DFT results

| crystal | system | method | remark | result |
|---|---|---|---|---|
| clean (111) surface of rhodium | C atom (bonded to H, O and 2 C) of intact adsorbed iPrOH, coverage 1.01 per nm² | r2SCAN ΔSCF on r2SCAN+rVV10 geometries | - | C 1s core-electron binding energy (CEBE) from EF on a scale anchored to one measured line 286.18 eV |
| bare W(110) | C atom (bonded to H, N and C) of intact adsorbed pyridine, coverage 0.88 per nm² | PBEsol ΔSCF on r2SCAN+rVV10 geometries | its lab check passed, but had no case like this | C 1s core-electron binding energy (CEBE) from EF on a scale anchored to one measured line 285.26 eV |
| α-cristobalite SiO2(101) with 4.9 single silanols per nm² | C atom (in C12H31MoN4; bonded to 3 H and C; C-C 1.53 Å; one of 3 alike) of the adsorbed product of the step O-H* + Mo(NtBu)2(NMe2)2 → O-Mo(NtBu)(NHtBu)(NMe2)2*, coverage 0.61 per nm² | HSE06 ΔSCF on r2SCAN+rVV10 geometries | its lab check passed, but had no case like this; the product may have lower forms | C 1s binding energy (referenced to the vacuum level of the adsorbate-free surface, calibrated to one measured line) 290.03 eV |
| Al₂O₃ (amorphous, 7.2 surface OH per nm²) | C atom (bonded to H, C and N; one of 2 alike) of intact adsorbed 1,3-dimethylimidazol-2-ylidene, coverage 0.90 per nm² | PBEsol ΔSCF on r2SCAN+rVV10 geometries | one small patch, and a learned potential made the glass; the surface is metastable, as it has a lower form | C 1s binding energy (referenced to the vacuum level of the adsorbate-free surface, calibrated to one measured line) 291.64 eV |
| bare amorphous InGaZnO4 | C atom (bonded to 3 H and Al; one of 2 alike) of intact adsorbed AlMe2(OiPr), coverage 0.86 per nm² | HSE06 ΔSCF on r2SCAN+rVV10 geometries | its lab check passed, but had no case like this; one small patch, and a learned potential made the glass | C 1s binding energy (referenced to the vacuum level of the adsorbate-free surface, calibrated to one measured line) 288.85 eV |
| bare (010) surface of NiSi (space group Pnma, b < a and b < c) | C atom (in C4F5; bonded to 2 C, and to Ni of the surface) of reacted hexafluorobutadiene (split into C4F5 (on Ni and Si) and F (on Si)), coverage 0.89 per nm² | RPBE ΔSCF on r2SCAN+rVV10 geometries | its lab check passed, but had no case like this; the thin slab distorts; the surface is metastable, as it has a lower form; other products may be lower | C 1s core-electron binding energy (CEBE) from EF on a scale anchored to one measured line 283.15 eV |
| (111) surface of iridium with 25% of its fcc hollows occupied by oxygen in a 2×2 superstructure | C atom (in CH3; bonded to 3 H, and to Ir of the surface; one of 2 alike) of reacted GaMe3 (split into CH3Ga (on Ir) and 2 × CH3 (on Ir)), coverage 0.98 per nm² | RPBE ΔSCF on r2SCAN+rVV10 geometries | its lab check passed, but had no case like this; other products may be lower | C 1s core-electron binding energy (CEBE) from EF on a scale anchored to one measured line 282.76 eV |
| (0001) surface of ruthenium with every fcc hollow occupied by one hydrogen atom | C atom (in C9H24NO3Si, which has no bond to the surface; bonded to 2 H, C and Si) of reacted (3-aminopropyl)triethoxysilane (turned into C9H24NO3Si (with H from the slab, with no bond to the surface)), coverage 0.63 per nm² | PBEsol ΔSCF on r2SCAN+rVV10 geometries | its lab check passed, but had no case like this; other products may be lower; the hole is probably overscreened in this small cell | C 1s core-electron binding energy (CEBE) from EF on a scale anchored to one measured line 285.02 eV |
| distorted cubic TaN(100) without adsorbates | C atom (in C4F2; bonded to F and 2 C) of reacted hexafluorobutadiene (split into C4F2 (on N and Ta) and 4 × F (on Ta)), coverage 0.65 per nm² | PBEsol ΔSCF on r2SCAN+rVV10 geometries | its lab check passed, but had no case like this; the thin slab distorts; the surface is metastable, as it has a lower form; the slab is probably too thin, so it may be 0.4 eV off; other products may be lower | C 1s core-electron binding energy (CEBE) from EF on a scale anchored to one measured line 286.15 eV |
| HfO₂ (amorphous, 6.7 surface OH per nm²) | C atom (bonded to H and 2 C; one of 4 alike) of intact adsorbed MgCp2, coverage 0.84 per nm² | r2SCAN ΔSCF on r2SCAN+rVV10 geometries | its lab check passed, but had no case like this; one small patch, and a learned potential made the glass; partly dissociated, with a bond stretched by over 18% | C 1s binding energy (referenced to the vacuum level of the adsorbate-free surface, calibrated to one measured line) 287.75 eV |
| bare RuAl(110) | C atom (in C12H13Ru; bonded to H and 2 C, and to 2 Ru of the surface) of reacted (benzene)(1,3-cyclohexadiene)ruthenium (split into C12H13Ru (on Al and Ru) and H (on Ru)), coverage 1.00 per nm² | PBEsol ΔSCF on r2SCAN+rVV10 geometries | its lab check passed, but had no case like this; other products may be lower | C 1s core-electron binding energy (CEBE) from EF on a scale anchored to one measured line 284.85 eV |
| clean NiAl(110) surface | C atom (in CO; bonded to O, and to Ni of the surface) of reacted Mo(CO)6 (split into C5MoO5 (on Al and Ni) and CO (on Ni)), coverage 1.08 per nm² | RPBE ΔSCF on r2SCAN+rVV10 geometries | its lab check passed, but had no case like this; other products may be lower | C 1s core-electron binding energy (CEBE) from EF on a scale anchored to one measured line 285.97 eV |
| clean TiN(100) surface | C atom (bonded to 2 H and 2 C; 2.9 Å above the adsorbate-free surface's top heavy atom) of intact adsorbed butanal, coverage 0.86 per nm² | r2SCAN ΔSCF on r2SCAN+rVV10 geometries | its lab check passed, but had no case like this; the hole is probably overscreened in this small cell | C 1s core-electron binding energy (CEBE) from EF on a scale anchored to one measured line 285.58 eV |
| gaseous isopropoxodimethylaluminium (AlMe2(OiPr)) | C atom (bonded to H, O and 2 C), isolated molecule | r2SCAN ΔSCF on r2SCAN+rVV10 geometries | its lab check passed, but lacked some of these elements | C 1s BE (vs. E_vac, one-point calibration to experiment) 291.90 eV; C 1s BE shift from C with 4 bonded H neighbors in CH₄ vapor 1.06 eV; initial-state contribution to the carbon 1s chemical shift from carbon with 4 bonded hydrogen neighbours in CH₄ vapour 1.93 eV; final-state component ΔE_final of the C 1s shift from C bonded to 4 H in CH₄ gas -0.87 eV |
| clean (111) surface of copper | C atom (bonded to N and 2 C; C-N 1.36 Å, C-C 1.39 to 1.41 Å) of intact adsorbed benzotriazole, coverage 1.14 per nm² | r2SCAN ΔSCF on r2SCAN+rVV10 geometries | its lab check passed, but had no case like this | C 1s core-electron binding energy (CEBE) from EF on a scale anchored to one measured line 286.27 eV |
| clean (110) surface of molybdenum | C atom (in CH3Al; bonded to 3 H and Al) of reacted AlHMe2 (split into CH3Al (on Mo), H (on Mo) and CH3 (on Mo)), coverage 0.89 per nm² | RPBE ΔSCF on r2SCAN+rVV10 geometries | its lab check passed, but had no case like this; other products may be lower; a charge-transfer final state, so the main line may lie higher | C 1s core-electron binding energy (CEBE) from EF on a scale anchored to one measured line 283.40 eV |
| gaseous (1,5-cyclooctadiene)(ethylcyclopentadienyl)iridium (Ir(EtCp)(cod)) | C atom (bonded to H, 2 C and Ir; C-C 1.43 Å, C-Ir 2.24 Å; one of 2 alike), isolated molecule | r2SCAN ΔSCF on r2SCAN+rVV10 geometries | its lab check passed, but lacked some of these elements | C 1s BE (vs. E_vac, one-point calibration to experiment) 289.93 eV; C 1s BE shift from C with 4 bonded H neighbors in CH₄ vapor -0.91 eV; initial-state contribution to the carbon 1s chemical shift from carbon with 4 bonded hydrogen neighbours in CH₄ vapour 1.01 eV; final-state component ΔE_final of the C 1s shift from C bonded to 4 H in CH₄ gas -1.92 eV |
| clean β-Si₃N₄(0001) surface | C atom (in CH3O; bonded to 3 H and O) of reacted MeOH (split into CH3O (on Si) and H (on N)), coverage 0.67 per nm² | r2SCAN ΔSCF on r2SCAN+rVV10 geometries | its lab check passed, but had no case like this; the surface is metastable, as it has a lower form; other products may be lower | C 1s binding energy (referenced to the vacuum level of the adsorbate-free surface, calibrated to one measured line) 291.38 eV |
| dimerized Si(100) (2×1) fully covered by NH₂/H pairs, one per dimer, with the NH₂ groups in line along one side of the row | C atom (in C5H8O2; bonded to 2 C and O) of reacted acetylacetone (enol) (inserted into a surface Si-Si bond), coverage 0.85 per nm² | HSE06 ΔSCF on r2SCAN+rVV10 geometries | other products may be lower | C 1s binding energy (referenced to the vacuum level of the adsorbate-free surface, calibrated to one measured line) 290.40 eV |
| gaseous chlorodimethylindium (InMe2Cl) | C atom (bonded to 3 H and In; one of 2 alike), isolated molecule | HSE06 ΔSCF on r2SCAN+rVV10 geometries | its lab check passed, but lacked some of these elements | C 1s BE (vs. E_vac, one-point calibration to experiment) 290.13 eV; C 1s BE shift from C with 4 bonded H neighbors in CH₄ vapor -0.71 eV |
| bare Co(0001) | C atom (in C6H6N; bonded to H and 2 C; one of 2 alike) of the adsorbed product of the step aniline → NHPh* + H* (aniline dissociates at a bond to H), coverage 1.19 per nm² | PBEsol ΔSCF on r2SCAN+rVV10 geometries | its lab check passed, but had no case like this; the product may have lower forms | C 1s core-electron binding energy (CEBE) from EF on a scale anchored to one measured line 284.67 eV |